GaLiNiSr (R3m, no. 160) / GGA-PBEsol / softest optical mode frequency at q = 0 (negative if unstable) 80.04 cm^-1
Al₂AsBi (R3m, no. 160) / B3PW91 / calculated Eg (direct) 0.752 eV
MgGeP₂ (I-42d, no. 122), -2% biaxial strain parallel to (100) / GGA-PBEsol (remark: without LO-TO splitting) / highest optical phonon frequency at Γ 389 cm^-1
Sn₂PtNi (P-3m1, no. 164) / SevenNet-0 (machine-learned potential) / ΔHf -0.44 eV atom⁻¹